Simulation summary

single Au adatom on hydroxylated monoclinic HfO2(-111), with 2.3 terminal OH and 2.3 bridging OH per nm², unreacted with the surface by PBEsol (remark: the same calculation in r2SCAN+rVV10 missed its lab check) => E$_{bind}$ vs. free atom (> 0 if bound) 1.02 eV
monoclinic zirconia, Ta-for-Zr substitution (TaZr), charge 0, spin 1/2, about C1 symmetry, nucleus: O with 1 Ta at 2.01 Å and 2 Zr at 2.10 to 2.16 Å, 2.01 Å from the atom with the most spin by DD-PBE0 on HSE06 geometries => isotropic hyperfine interaction with the oxygen-17 nucleus 4.27 MHz, ¹⁷O anisotropic hfi parameter (A∥ − a)/2 -2.60 MHz, ¹⁷O quadrupolar coupling constant C$_{Q}$ -1.48 MHz, Voronoi spin population of the atom 0.026 electrons
A-lanthanum oxide, Y-for-La substitution next to a vacant O site (YLa–VO), charge +2, on the O site with 4 La at 2.37 to 2.45 Å by r2SCAN (remark: such values missed their lab check) => mean initial-state O 1s binding energy shift of 3 atoms at 2.0 Å from the defect centre, relative to the pristine crystal 0.20 eV, mean initial-state O 1s binding energy shift of 3 atoms at 3.3 Å from the defect centre, relative to the pristine crystal 0.21 eV, mean initial-state O 1s binding energy shift of 3 atoms at 3.9 Å from the defect centre, relative to the pristine crystal 0.31 eV, initial-state O 1s core-level shift ΔE$_{B}$ with respect to the perfect crystal for the atom at 4.9 Å from the defect centre 0.06 eV
bare Au(111), surface Au atom (bonded to 9 Au, and to Cl of the adsorbate; level with the adsorbate-free surface's top heavy atom; one of 3 alike) beside the adsorbed product of the step TiCl4 → TiCl3* + Cl*, coverage 0.86 per nm² by RPBE ΔSCF on r2SCAN+rVV10 geometries (remark: its lab check passed, but had no case like this; the real surface's full reconstruction is left out; the product may have lower forms) => Au 4f7/2 BE (vs. E$_{F}$, one-point calibration to experiment) 83.54 eV, Au 4f7/2 CLS relative to the substrate component -0.40 eV
amorphous SiO$_{2}$ terminated with 2.1 OSiMe3 and 2.1 OH per nm², surface C atom (bonded to 3 H, and to C of the adsorbate; 0.1 Å below the adsorbate-free surface's top heavy atom) beside reacted acetylacetone (enol) (turned into C6H11O2 (with CH3 from the slab, on Si)), coverage 0.69 per nm² by r2SCAN ΔSCF on r2SCAN+rVV10 geometries (remark: its lab check passed, but had no case like this; one small patch, and a learned potential made the glass; the surface is metastable, as it has a lower form; other products may be lower) => binding energy E$_{b}$ of the carbon 1s level with respect to the vacuum level of the surface without adsorbates (calibrated to one measured line) 289.44 eV
ZrO$_{2}$ in the tetragonal P42/nmc structure with Al replacing 6.25% of the cations and H replacing 3.12% of the anions, stress-free, one quasi-random Zr30Al2O62H2 cell by HSE06 on r2SCAN+rVV10 geometries (remark: not checked against measurements) => calculated VBM–CBM gap (counting any defect levels) 5.55 eV
GaAlAs2 (P-4m2) with Zn on 6.25% of the Al sites (6.8×10²⁰ cm⁻³), ordered alloy, periodic array of neutral dopants, at the undoped r2SCAN lattice, no spin-orbit coupling by TASK on r2SCAN geometries (remark: not checked against measurements) => dopant-induced VB edge shift (host-core reference) 0.109 eV, Bloch spectral weight of the VB edge 95 %, Zn contribution to the valence band maximum 2.4 %, ΔE$_{CBM}$ (doped minus undoped, host cores aligned) 0.048 eV, CBM spectral weight 99 %, Zn contribution to the conduction band minimum 0.2 %
single Cs atom on suspended single-layer 1T-ZrS$_{2}$ with one V_S in the top face by rev-vdW-DF2 on r2SCAN+rVV10 geometries (remark: the same calculation in r2SCAN+rVV10 missed its lab check) => penetration transition-state energy vs. free atom 2.20 eV, transition-state energy for passing through the sheet, relative to an adatom on the pristine sheet 5.22 eV